RPBE on r2SCAN geometries run on Mo_Ti substitutional defect in amorphous Ti₄₂Si₈N₅₀, averaged over sites (remark: not checked against measurements; a learned potential made the glass; other atoms move most in some hops; sites were chosen for an easy hop of the host's atom) finished: vacancy-hop activation energy relative to Ti self-diffusion (migration barrier difference minus binding energy) = 0.38 eV
r2SCAN run on Y_Ti substitutional defect in amorphous Ti₄₂C₁₇N₄₁, averaged over sites (remark: not checked against measurements; a learned potential made the glass; some hops differ from the host atom's; some hops end in hardly any well; sites were chosen for an easy hop of the host's atom) finished: vacancy-hop activation energy relative to Ti self-diffusion (migration barrier difference minus binding energy) = -1.67 eV
RPBE on r2SCAN geometries run on Ag_Ti substitutional defect in amorphous Ti₄₇N₃₃O₂₀, averaged over sites (remark: not checked against measurements; a learned potential made the glass; some hops don't start from their lowest state; some hops differ from the host atom's; only 2 sites gave a value; sites were chosen for an easy hop of the host's atom) finished: vacancy-hop activation energy relative to Ti self-diffusion (migration barrier difference minus binding energy) = -0.39 eV
PBEsol on r2SCAN geometries run on Ag_Ti substitutional defect in amorphous Ti₄₂Si₈N₅₀, averaged over sites (remark: not checked against measurements; a learned potential made the glass; some hops differ from the host atom's; other atoms move most in some hops; sites were chosen for an easy hop of the host's atom) finished: vacancy-hop activation energy relative to Ti self-diffusion (migration barrier difference minus binding energy) = -0.66 eV
RPBE on r2SCAN geometries run on Cu_Ti substitutional defect in amorphous Ti₄₂C₁₇N₄₁, averaged over sites (remark: not checked against measurements; a learned potential made the glass; some hops end in hardly any well; some hops differ from the host atom's; sites were chosen for an easy hop of the host's atom) finished: vacancy-hop activation energy relative to Ti self-diffusion (migration barrier difference minus binding energy) = -1.06 eV
r2SCAN run on Sn on Ti's site in amorphous TiSi, mean over sites (remark: not checked against measurements; a learned potential made the glass; other atoms move most in some hops; some hops end in hardly any well; some hops differ from the host atom's; sites were chosen for an easy hop of the host's atom) finished: vacancy-hop activation energy relative to Ti self-diffusion (migration barrier difference minus binding energy) = -0.51 eV
PBEsol on r2SCAN geometries run on Ag_Ti substitutional defect in amorphous TiSi, averaged over sites (remark: not checked against measurements; a learned potential made the glass; some hops differ from the host atom's; only 2 sites gave a value; sites were chosen for an easy hop of the host's atom) finished: vacancy-hop activation energy relative to Ti self-diffusion (migration barrier difference minus binding energy) = -0.60 eV
PBEsol on r2SCAN geometries run on Mg_Ti substitutional defect in amorphous Ti₄₂Si₈N₅₀, averaged over sites (remark: not checked against measurements; a learned potential made the glass; some hops don't start from their lowest state; other atoms move most in some hops; some hops differ from the host atom's; only 2 sites gave a value; sites were chosen for an easy hop of the host's atom) finished: vacancy-hop activation energy relative to Ti self-diffusion (migration barrier difference minus binding energy) = -0.63 eV
r2SCAN run on Sn_Ti substitutional defect in amorphous Ti₄₂C₁₇N₄₁, averaged over sites (remark: not checked against measurements; a learned potential made the glass; some hops differ from the host atom's; some hops end in hardly any well; sites were chosen for an easy hop of the host's atom) finished: vacancy-hop activation energy relative to Ti self-diffusion (migration barrier difference minus binding energy) = -1.46 eV